[PBEsol] Ge2Bi2Se5, bromine replacing selenium (Br(Se)) (next to 3 Bi) in a sheet, 5% Br-doped: theoretical widest gap near the Fermi level = 0.518 eV, theoretical gap between filled and empty levels = 0.000 eV
[PET-OMat-S (machine-learned potential)] orthorhombic zirconium tungsten nitride Zr3WN6 (space group #36), neutral zirconium-site vacancy (V(Zr)) (site 1 of 2), relative to the pure elements, supercell of 40 atoms: formation energy = 11.78 eV
[r2SCAN] tetragonal Zr4PtGa intermetallic (space group #97): lattice constant a = 6.697 Å, lattice constant c = 5.424 Å
[LDA] monoclinic monocalcium aluminate (space group #11), phosphorus replacing oxygen (P(O)) (site 2 of 4), 3.12% P-doped: net spin moment of the cell = 1 μB, largest spin moment on one atom = 0.708 μB
[PBEsol] rhombohedral cesium rubidium bismuth fluoride CsRb2BiF6 (space group #146), neutral hydrogen at an interstitial site (H(i)), relative to the pure elements, supercell of 40 atoms (remark: doubtful): formation energy = 1.64 eV
[r²SCAN+rVV10+SOC] monoclinic ScNiGa4 intermetallic (space group #11), indium replacing gallium (In(Ga)) (2-fold site), 1/16 substitution (remark: doubtful: it includes the strain energy of another functional's geometry): substitution energy = 0.53 eV
[BEEF-vdW] Ba3MoO6 (space group C2/m): theoretical smallest direct gap = 2.533 eV
[WC] orthorhombic hafnium tantalum niobium carbide HfTa2NbC4 (space group #25), tin replacing tantalum (Sn(Ta)) (site 2 of 2), 1/8 substitution (remark: doubtful: it includes the strain energy of another functional's geometry): substitution energy = 5.61 eV
[PBEsol] cubic calcium palladium sulfide CaPd3S4 (space group #223), neutral palladium-site vacancy (V(Pd)), relative to the pure elements, supercell of 32 atoms: formation energy = 2.40 eV
[r2SCAN] Sr2Ir4ZnSn3 (space group P-4m2), neutral Ir vacancy (site 2 of 3), 30-atom cell: mean outward shift of the defect site's first shell of neighbours = -0.167 Å, largest shift of a host atom = 0.182 Å
[HSE06] tetragonal Al2Ga5PAs6 (space group #119), neutral native phosphorus interstitial (P(i)), simulation box of 28 atoms: theoretical widest gap near the Fermi level = 0.993 eV, theoretical gap between filled and empty levels = 0.000 eV
[PET-OMat-S (machine-learned potential)] monoclinic PbCdAsP (space group #9): shear modulus (Hill average) = 19.52 GPa, Young's modulus (Hill average) = 51.12 GPa, Poisson's ratio (Hill average) = 0.309, longitudinal speed of sound in a polycrystal = 3.435 km/s, transverse speed of sound in a polycrystal = 1.805 km/s, elastic Debye temperature = 194.6 K
[r²SCAN+D3(BJ)] Sb2S3 (space group P-1), Pb substituting for Sb (site 3 of 4), 1 in 16: mean distance from the doped site to its 3 nearest neighbours = 2.864 Å
[r2SCAN] orthorhombic Y2RhPt5 intermetallic (space group #55), neutral antisite platinum on the yttrium sublattice (Pt(Y)), simulation box of 32 atoms: density of states within about 0.4 eV of the Fermi level = 0.795 states/eV per atom
[r2SCAN] SnPb2TeO4Br2 (space group Amm2): formation energy = -1.28 eV per atom
[HSE06] tetragonal In3PAsSb (space group #115), germanium replacing indium (Ge(In)) (next to 2 As and 2 P), 1/12 substitution: theoretical gap between filled and empty levels = 0.000 eV
[vdW-DF3-opt2] monoclinic Sr2SiF8 (space group #12): mean electron effective mass = 0.56 electron masses
[LDA] monoclinic Al2In2P3As (space group #8): theoretical widest gap near the Fermi level = 0.942 eV, theoretical gap between filled and empty levels = 0.942 eV
[PBEsol] ScHfPd6 (space group P4/mmm), Ni substituting for Pd (next to 4 Hf and 8 Pd), 1 in 24: substitution energy = 0.63 eV
[AM05] monoclinic PdAuAg4 intermetallic (space group #12), (100) surface, 8.5 Å thick film: work function = 3.96 eV
[r2SCAN] In5Sn2 (space group C2/m), neutral Sn vacancy, 28-atom cell: mean outward shift of the defect site's first shell of neighbours = -0.093 Å, largest shift of a host atom = 0.256 Å
[PET-OMat-S (machine-learned potential)] (010)-oriented orthorhombic scandium rhodium cobalt germanide Sc3RhCo2Ge3 surface (space group #38), 22.1 Å thick film: surface energy = 1.78 J/m²
[HSE06] Mg5HfAg4 (space group P4/mmm), (110) surface, 6.7 Å film (remark: doubtful: it includes the strain energy of another functional's geometry): surface energy = 0.99 J/m²
[PET-OMat-S (machine-learned potential)] Ga2AlPAs2 (space group Imm2): volume = 22.7 Å³ per atom